Compound; System; Method; Remark; Result
interstitial O in amorphous In-Zn-O with an In/Zn atomic ratio of 1/3; charge -2, as an oxide ion, with O bonded to Zn at 2.08 Å, In at 2.11 Å, In at 2.12 Å, In at 2.17 Å; r2SCAN; a learned potential made the glass; "highest harmonic wavenumber of the defect's atoms, with the host held 546 cm-1; Bader charge of that O -1.29 e"
substitutional F on the O site in amorphous In-Zn-O (In:Zn = 2:1); charge -1, as a fluoride ion, with two electrons trapped near it, with F bonded to Zn at 2.05 Å, In at 2.09 Å; r2SCAN; "a learned potential made the glass; in a larger cell the conduction band may take its electrons"; "highest harmonic wavenumber of the defect's atoms, with the host held 405 cm-1; Bader charge of that F -0.80 e"